Computed values

Compound & Case & Functional & Remark & Result \\
\hline
a free-standing (101) film of 8 cation layers cut from polar orthorhombic (Pca21) HfO2 & polar axis c, with 4 H2O taken up on each face per 36 Å² cell & one-shot HSE06 on r²SCAN+rVV10 orbitals and geometries & not checked against measurements; includes the effect of the field from its faces' net charge; it may have no barrier to the lower form; only metastable & surface excess energy per unit area relative to the parent crystal and gaseous H2O at 0 K, averaged over both sides -0.180 J/m^2; E_rel w.r.t. monoclinic P21/c bulk and H2O(g) at 0 K 20.6 meV per cation \\
free-standing Hf0.5Zr0.5O2 slab (parent phase: tetragonal P42/nmc, orientation: (001), cation layers: 6) & indexed on a 3.6 × 3.6 × 5.2 Å cell, Hf and Zr in alternate planes, with 1 × (3 O replaced by 2 N) on each face per 26 Å² cell & r²SCAN+rVV10 & not checked against measurements; the film left that phase as it relaxed, and what it became depends on the search & surface excess energy per unit area, averaged over the top and bottom surfaces and referenced to the crystal and free NH3 and H2O at 0 K 5.044 J/m^2; energy measured from bulk monoclinic (P21/c) and reservoirs of free NH3 and H2O at 0 K 1439.6 meV per cation; formation energy from the clean slab per 2 N substituted for 3 O (NH3 consumed, H2O released, negative if exothermic) 5.347 eV; absolute electrostatic potential energy difference between the vacuum regions on either side of the slab 0.00 eV \\
free-standing ZrO2 slab (parent phase: tetragonal P42/nmc, orientation: (001), cation layers: 6) & hkl in the 3.6 × 3.6 × 5.2 Å cell setting, 1 H2O/26 Å² adsorbed on each face & r²SCAN+rVV10 & not checked against measurements; the film left that phase as it relaxed, and what it became depends on the search & surface excess energy per unit area relative to the parent crystal and gaseous H2O at 0 K, averaged over both sides 0.421 J/m^2; E_rel w.r.t. monoclinic P21/c bulk and H2O(g) at 0 K 174.0 meV per cation \\
isolated Al2O3(010) slab of 3 cation layers built from the θ phase (C2/m) & indices based on a 11.8 × 2.9 × 5.6 Å unit cell, bare surfaces & r²SCAN+rVV10 & not checked against measurements; the film left that phase as it relaxed, and what it became depends on the search & surface excess energy per unit area relative to the parent crystal, averaged over both sides 1.559 J/m^2; energy relative to the bulk α (corundum, R-3c) phase 1116.2 meV per cation; absolute electrostatic potential energy difference between the vacuum regions on either side of the slab 0.00 eV \\
(0001) slab in vacuum with 6 cation layers cleaved from bulk wurtzite AlN (space group P6_3mc) & 2 by 2 cell, the positive face taking up 4 Cl⁻ and the negative face the same number of H⁺ for every 33 Å² & r²SCAN+rVV10 & not checked against measurements; unsure, as the film's gap is nearly or fully closed in r2SCAN+rVV10; includes the effect of the field from its faces' net charge & surface excess energy per unit area relative to the parent crystal and gaseous HCl at 0 K, averaged over both sides 0.555 J/m^2; E − E(bulk P63mc wurtzite + free HCl) at 0 K 96.1 meV per cation; HCl adsorption energy per pair of charges placed on the faces, relative to the clean slab (negative if exothermic) -3.586 eV \\
a free-standing (001) film of 2 cation layers cut from α-PbO2-type (Pbcn) GeO2 & indexed on a 4.3 × 5.3 × 4.8 Å cell, bare & r²SCAN+rVV10 & not checked against measurements; the film left that phase as it relaxed, and what it became depends on the search & surface excess energy per unit area relative to the parent crystal, averaged over both sides 1.283 J/m^2; energy relative to bulk rutile (P42/mnm) 1017.2 meV per cation; absolute electrostatic potential energy difference between the vacuum regions on either side of the slab 0.00 eV \\